Calculated properties

We ran PW91 on monoclinic Ta3Hf2C5 (space group C2/m) and found that its DOS near E_F (about ±0.4 eV) is 0.257 states/eV per atom.

When orthorhombic Hf2ZrPb3O9 (space group Amm2) is calculated with optB86b-vdW, the electron effective mass is 0.34 mₑ.